formula; case; functional; remark; result
the reaction Ru(EtCp)(dmpd)* → Ru(EtCp)* + dmpd* on Ru(10-15) precovered with 5.9 O per nm²; 1.69 nm² cell, dmpd: 2,4-dimethylpentadienyl; r2SCAN+rVV10//rev-vdW-DF2; "the same calculation in rev-vdW-DF2 missed its lab check on clean surfaces' barriers; the barrier may be far too high, as the path may not begin at the reactant's lowest pose; the layer rearranges into a higher form than its reference, and a lower one may exist; the search may have missed a lower arrangement of the layer"; transition-state energy referenced to the vapor-phase reactant -2.59 eV
the reaction Rh(hfac)(CO)2* → Rh(CF3C(O)CC(CF3)O)(CO)2* + H* on Rh(211) precovered with 5.6 NH per nm²; 1.78 nm² cell, hfac: hexafluoroacetylacetonate; RPBE//rev-vdW-DF2; -; transition-state energy referenced to the vapor-phase reactant 1.76 eV
reaction IrCp(CO)2* → IrCp(CO)* + CO* on Ir(111) precovered with 5.0 O per nm²; periodic surface cell of 1.61 square nanometres; RPBE//rev-vdW-DF2; -; transition-state energy referenced to the vapor-phase reactant 0.11 eV
elementary step H2O2* → OOH* + H* on CO-covered Mo(110) with 12.5 preadsorbed CO per nm²; periodic surface cell of 1.12 square nanometres; RPBE//rev-vdW-DF2; "the barrier may be far too high, as the path may not begin at the reactant's lowest pose; any barrier to entering the layer is left out; only an estimate, as no saddle converged; a reactant or product has no intact minimum"; transition-state energy referenced to the vapor-phase reactant 1.65 eV
reaction Ti(CH3)2Cp2* → Ti(cyclo[CCHCHCHCH])(CH3)2(Cp)* + H* on Si-terminated C54-TiSi2(111) precovered with 13.2 H per nm²; periodic surface cell of 1.82 square nanometres; r2SCAN+rVV10//rev-vdW-DF2; "the same calculation in rev-vdW-DF2 missed its lab check on clean surfaces' barriers; the layer has a lower arrangement that the search missed; the surface itself rearranges; counts from the reactant's rearranged layer; the top may be too high, as its layer is in a higher form than the reactant's; the search may have missed a lower arrangement of the layer; may include a further rebuilding of the surface"; "transition-state energy referenced to the vapor-phase reactant 1.10 eV; difference in gas-referenced transition-state energy between the covered and clean surfaces (covered − clean) 0.70 eV"
SiCl4* → SiCl3* + Cl* on tetragonal MoSi2(112), Si-terminated, 8.1 CO nm⁻² precoverage; periodic surface cell of 1.24 square nanometres; optB88-vdW//rev-vdW-DF2; "the same calculation in rev-vdW-DF2 missed its lab check on clean surfaces' barriers; the layer has a lower arrangement that the search missed; the surface itself rearranges; counts from the reactant's rearranged layer; the top may be too high, as its layer is in a higher form than the reactant's; may include a further rebuilding of the surface"; "transition-state energy referenced to the vapor-phase reactant 0.44 eV; difference in gas-referenced transition-state energy between the covered and clean surfaces (covered − clean) 0.08 eV"